Compound & Symmetry & System & Method & Result & lab value \\
\hline
A7 P & R-3m & -3% biaxial strain in the (0001) plane, other dimensions held & rev-vdW-DF2 & R(589 nm) 62.09 %; refractive index n (λ = 589 nm) 4.846; imaginary part of the refractive index at 589 nm 4.118; refractive index n (λ = 193 nm) 1.089; imaginary part of the refractive index at 193 nm 3.165 & unstrained P (white, cubic, I-43m): refractive index 2.1463 \\
Rh₅GaAs & P4/mmm, tetragonal & - & PBEsol & R(589 nm) 63.93 %; refractive index n (λ = 589 nm) 2.741; imaginary part of the refractive index at 193 nm 1.694 & - \\
MoRu₄Cu & I422, tetragonal & keeping the MoCo₄Cu lattice & r²SCAN & R(589 nm) 64.65 %; refractive index n (λ = 589 nm) 4.636; imaginary part of the refractive index at 589 nm 4.548; refractive index n (λ = 193 nm) 1.241; imaginary part of the refractive index at 193 nm 3.026 & - \\
Pd₆Cu₂B & Fm-3m, cubic & - & LDA & R(589 nm) 64.00 %; refractive index n (λ = 589 nm) 2.155; imaginary part of the refractive index at 589 nm 3.741; refractive index n (λ = 193 nm) 1.574; imaginary part of the refractive index at 193 nm 1.575 & - \\